r²SCAN with semicore states run on amorphous InGaO_x (In/Ga = 2/1), O atom (bonded to 3 In at 2.05 to 2.15 Å), defect-free, melt-quenched sample 6 (remark: such values missed their lab check; a learned potential made the glass) finished: quadrupole coupling C_Q of ¹⁷O = 4.70 MHz
r2SCAN run on amorphous InGaO_x (In/Ga = 3/1), O atom (bonded to 2 In and 1 Ga; 3.49 Å from the defect) at an O vacancy (charge +2; the missing O was bonded to 3 In; nearest metals In at 2.2 Å, In at 2.3 Å, In at 2.4 Å, Ga at 3.6 Å and Ga at 3.8 Å) (remark: such values missed their lab check; a learned potential made the glass; includes a lasting rearrangement of the glass) finished: quadrupole coupling C_Q of ¹⁷O = 4.08 MHz, field-gradient asymmetry η = 0.32
HSE06 on r²SCAN geometries run on a-In–Ga–Zn–O with cation ratio In:Ga:Zn = 3:1:1, O atom (bonded to 1 In and 2 Ga; 2.73 Å from the defect) at an O vacancy with one H 3.4 Å away (charge -1; as H on metal; the missing O was bonded to 2 In, 1 Ga and 1 Zn; the metals nearest to the vacant site are In at 1.9 Å, In at 1.9 Å, In at 2.5 Å, Zn at 2.5 Å and Ga at 3.3 Å) (remark: such values missed their lab check; a learned potential made the glass; metals trap two of the electrons, and in HSE06 such forms are almost never as stable as charge +1) finished: quadrupole coupling C_Q of ¹⁷O = 5.29 MHz
HSE06 on r²SCAN geometries run on amorphous GaZnO_x (Ga/Zn = 5/1), O atom (bonded to 3 Ga and 1 Zn; to 2 Ga and 1 Zn without the defect; 2.32 Å from the defect) at an O vacancy holding one H (charge -1; as H on metal; the missing O was bonded to 3 Ga; nearest metals Ga at 1.8 Å, Ga at 1.8 Å, Ga at 2.5 Å, Ga at 3.4 Å and Ga at 3.7 Å) (remark: such values missed their lab check; a learned potential made the glass; metals trap two of the electrons) finished: quadrupole coupling C_Q of ¹⁷O = 2.00 MHz
r2SCAN run on a-In–Ga–Zn–O with cation ratio In:Ga:Zn = 1:1:2, O atom (bonded to 1 Ga and 2 Zn; 3.20 Å from the defect) at interstitial H (charge -1; as H on metal; nearest metals Zn at 1.6 Å, Zn at 1.9 Å, Ga at 2.5 Å, Zn at 2.6 Å and Ga at 3.0 Å) (remark: such values missed their lab check; a learned potential made the glass; usually not the lowest form at this charge) finished: quadrupole coupling C_Q of ¹⁷O = 4.06 MHz, field-gradient asymmetry η = 0.67
r2SCAN run on a-Ga2O3, O atom (bonded to 3 Ga; 3.77 Å from the defect) at an O vacancy holding one H (charge -1; as H on metal; the missing O was bonded to 3 Ga; nearest metals Ga at 1.9 Å, Ga at 1.9 Å, Ga at 2.0 Å, Ga at 2.6 Å and Ga at 3.2 Å) (remark: such values missed their lab check; a learned potential made the glass; metals trap two of the electrons) finished: quadrupole coupling C_Q of ¹⁷O = 5.01 MHz, field-gradient asymmetry η = 0.20
HSE06 on r²SCAN geometries run on amorphous GaZnO_x (Ga/Zn = 1/2), O atom (bonded to 1 Ga and 3 Zn; 3.23 Å from the defect) at an O vacancy with one H 2.8 Å away (charge -1; as H on metal; the missing O was bonded to 3 Ga; the metals nearest to the vacant site are Ga at 1.5 Å, Ga at 1.6 Å, Ga at 2.5 Å, Zn at 3.3 Å and Zn at 3.7 Å) (remark: such values missed their lab check; a learned potential made the glass; metals trap two of the electrons, and in HSE06 such forms are almost never as stable as charge +1) finished: quadrupole coupling C_Q of ¹⁷O = -2.00 MHz
HSE06 on r²SCAN geometries run on a-InGaZnO4 at a low density of 5.53 g/cm³, O atom (bonded to 2 In and 1 Ga; 3.16 Å from the defect) at two interstitial H from a split H2 (charge 0; as one H on metal and a hydroxyl; the metals nearest to either H are Zn at 1.6 Å, Ga at 2.4 Å, Zn at 2.5 Å, Ga at 2.6 Å and Zn at 2.7 Å) (remark: such values missed their lab check; a learned potential made the glass) finished: quadrupole coupling C_Q of ¹⁷O = 5.63 MHz
HSE06 on r²SCAN geometries run on amorphous InZnO_x (In/Zn = 2/1), O atom (of a hydroxyl; neighbours Zn at 2.00 Å (which has 4 O), Zn at 2.08 Å (5 O), In at 2.30 Å (6 O); H at 0.976 Å; 0.98 Å from the defect) at interstitial H (charge -1; as a hydroxyl; nearest metals Zn at 2.4 Å, Zn at 2.5 Å, In at 2.7 Å, In at 2.8 Å and In at 3.0 Å) (remark: such values missed their lab check; a learned potential made the glass; metals trap two of the electrons, and in HSE06 such forms are almost never as stable as charge +1; includes a lasting rearrangement of the glass) finished: quadrupole coupling C_Q of ¹⁷O = -5.95 MHz, field-gradient asymmetry η = 0.46
LAK on r²SCAN geometries run on amorphous In-Ga-Zn oxide (In:Ga:Zn = 1:2:1), O atom (bonded to 1 In, 2 Ga and 1 Zn; 3.78 Å from the defect) at an O vacancy (charge 0; the missing O was bonded to 1 In, 1 Ga and 1 Zn; nearest metals Ga at 1.7 Å, In at 1.8 Å, Zn at 1.9 Å, Ga at 3.7 Å and In at 4.0 Å) (remark: such values missed their lab check; a learned potential made the glass) finished: quadrupole coupling C_Q of ¹⁷O = 3.85 MHz
r2SCAN run on a-In–Ga–Zn–O with cation ratio In:Ga:Zn = 2:1:3, O atom (bonded to 3 In and 1 Ga; 3.14 Å from the defect) at an O vacancy (charge 0; the missing O was bonded to 1 Ga and 3 Zn; nearest metals Ga at 1.6 Å, Zn at 1.7 Å, Zn at 1.9 Å, Zn at 2.4 Å and Zn at 3.4 Å) (remark: such values missed their lab check; a learned potential made the glass) finished: quadrupole coupling C_Q of ¹⁷O = 2.39 MHz, field-gradient asymmetry η = 0.78
LAK on r²SCAN geometries run on a-In–Ga–Zn–O with cation ratio In:Ga:Zn = 1:4:1, O atom (bonded to 1 In and 2 Ga; 3.70 Å from the defect) at interstitial H (charge -1; as a hydroxyl; nearest metals Ga at 2.5 Å, Ga at 2.6 Å, In at 2.8 Å, Ga at 2.8 Å and Ga at 3.6 Å) (remark: such values missed their lab check; a learned potential made the glass; metals trap two of the electrons, and in HSE06 such forms are almost never as stable as charge +1) finished: quadrupole coupling C_Q of ¹⁷O = 3.27 MHz
r2SCAN run on a-In–Ga–Zn–O with cation ratio In:Ga:Zn = 2:3:1, O atom (bonded to 3 In and 1 Zn; 2.88 Å from the defect) at interstitial H (charge -1; as H on metal; nearest metals Ga at 1.9 Å, In at 1.9 Å, Ga at 3.0 Å, Ga at 3.2 Å and Ga at 3.3 Å) (remark: such values missed their lab check; a learned potential made the glass; usually not the lowest form at this charge) finished: quadrupole coupling C_Q of ¹⁷O = -3.23 MHz, field-gradient asymmetry η = 0.20
r2SCAN run on amorphous InGaO_x (In/Ga = 1/2), O atom (bonded to 2 In and 2 Ga; 3.75 Å from the defect) at interstitial H (charge +1; as a hydroxyl; nearest metals Ga at 2.4 Å, Ga at 2.5 Å, In at 3.0 Å, Ga at 3.2 Å and Ga at 3.3 Å) (remark: such values missed their lab check; a learned potential made the glass; includes a lasting rearrangement of the glass) finished: quadrupole coupling C_Q of ¹⁷O = -2.11 MHz, field-gradient asymmetry η = 0.75
LAK on r²SCAN geometries run on amorphous Ga-Zn oxide (Ga:Zn = 2:1), O atom (bonded to 2 Ga and 1 Zn at 1.80 to 2.10 Å) (the lower in coupling of 2 such), defect-free, quenched sample 7 (remark: such values missed their lab check; a learned potential made the glass; the sign means little, as η is near 1) finished: quadrupole coupling C_Q of ¹⁷O = -4.53 MHz
HSE06 on r²SCAN geometries run on amorphous GaZnO_x (Ga/Zn = 1/5), O atom (bonded to 1 Ga and 3 Zn; to 1 Ga and 2 Zn without the defect; 3.70 Å from the defect) at an O vacancy holding one H (charge +1; as H on metal; the missing O was bonded to 1 Ga and 3 Zn; nearest metals Ga at 1.7 Å, Zn at 2.0 Å, Zn at 2.3 Å, Zn at 2.4 Å and Zn at 3.4 Å) (remark: such values missed their lab check; a learned potential made the glass) finished: quadrupole coupling C_Q of ¹⁷O = -1.43 MHz
r²SCAN with semicore states run on amorphous In-Ga-Zn oxide (In:Ga:Zn = 5:1:3), O atom (bonded to 2 In and 2 Zn at 1.99 to 2.27 Å) (the lower in coupling of 2 such), defect-free, quenched sample 5 (remark: such values missed their lab check; a learned potential made the glass) finished: quadrupole coupling C_Q of ¹⁷O = -1.51 MHz
HSE06 on r²SCAN geometries run on a-In–Ga–Zn–O with cation ratio In:Ga:Zn = 4:2:3, O atom (bonded to 1 In, 1 Ga and 1 Zn; 2.93 Å from the defect) at an O vacancy with one H 2.7 Å away (charge -1; as H on metal; the missing O was bonded to 1 In, 1 Ga and 1 Zn; the metals nearest to the vacant site are Zn at 1.8 Å, In at 1.8 Å, In at 2.8 Å, In at 2.9 Å and Ga at 3.1 Å) (remark: such values missed their lab check; a learned potential made the glass; metals trap two of the electrons, and in HSE06 such forms are almost never as stable as charge +1) finished: quadrupole coupling C_Q of ¹⁷O = 6.14 MHz
HSE06 on r²SCAN geometries run on a-In–Ga–Zn–O with cation ratio In:Ga:Zn = 2:1:1, O atom (bonded to 3 In; to 3 In and 1 Zn without the defect; 2.42 Å from the defect) at an O vacancy (charge +2; the missing O was bonded to 3 In and 1 Zn; nearest metals In at 2.2 Å, In at 2.4 Å, In at 2.4 Å, Zn at 2.9 Å and Ga at 3.5 Å) (remark: such values missed their lab check; a learned potential made the glass; includes a lasting rearrangement of the glass) finished: quadrupole coupling C_Q of ¹⁷O = 6.19 MHz
HSE06 on r²SCAN geometries run on a-In2O3, O atom (bonded to 3 In; 2.75 Å from the defect) at an O vacancy with one H 3.3 Å away (charge -1; as H on metal; the missing O was bonded to 3 In; the metals nearest to the vacant site are In at 1.4 Å, In at 1.9 Å, In at 2.3 Å, In at 3.1 Å and In at 3.8 Å) (remark: such values missed their lab check; a learned potential made the glass; metals trap two of the electrons, and in HSE06 such forms are almost never as stable as charge +1) finished: quadrupole coupling C_Q of ¹⁷O = 4.47 MHz
HSE06 on r²SCAN geometries run on amorphous InZnO_x (In/Zn = 1/3), O atom (bonded to 1 In and 3 Zn; 3.88 Å from the defect) at interstitial H (charge -1; as H on metal; nearest metals Zn at 1.6 Å, In at 1.9 Å, Zn at 2.4 Å, Zn at 3.1 Å and Zn at 3.4 Å) (remark: such values missed their lab check; a learned potential made the glass; usually not the lowest form at this charge) finished: quadrupole coupling C_Q of ¹⁷O = -2.55 MHz
r²SCAN with semicore states run on amorphous In-Ga-Zn oxide (In:Ga:Zn = 1:1:4), O atom (bonded to 1 In and 2 Zn at 1.84 to 2.13 Å), defect-free, quenched sample 5 (remark: such values missed their lab check; a learned potential made the glass) finished: quadrupole coupling C_Q of ¹⁷O = 5.37 MHz
r2SCAN run on a-In–Ga–Zn–O with cation ratio In:Ga:Zn = 1:3:2, O atom (bonded to 1 In, 1 Ga and 1 Zn; 2.83 Å from the defect) at an O vacancy with one H 3.8 Å away (charge -1; as H on metal; the missing O was bonded to 3 Ga; the metals nearest to the vacant site are Ga at 1.4 Å, In at 2.1 Å, Zn at 2.4 Å, Ga at 3.3 Å and Ga at 3.4 Å) (remark: such values missed their lab check; a learned potential made the glass; metals trap two of the electrons, and in HSE06 such forms are almost never as stable as charge +1) finished: quadrupole coupling C_Q of ¹⁷O = 4.86 MHz, field-gradient asymmetry η = 0.18
HSE06 on r²SCAN geometries run on a-In–Ga–Zn–O with cation ratio In:Ga:Zn = 5:1:6, O atom (bonded to 3 In and 1 Zn; 3.84 Å from the defect) at an O vacancy with one H 3.3 Å away (charge -1; as H on metal; the missing O was bonded to 2 In and 2 Zn; the metals nearest to the vacant site are In at 1.6 Å, Zn at 1.8 Å, Zn at 2.0 Å, Zn at 2.3 Å and Zn at 3.6 Å) (remark: such values missed their lab check; a learned potential made the glass; it may ionize in a larger cell; metals trap two of the electrons, and in HSE06 such forms are almost never as stable as charge +1) finished: quadrupole coupling C_Q of ¹⁷O = 2.20 MHz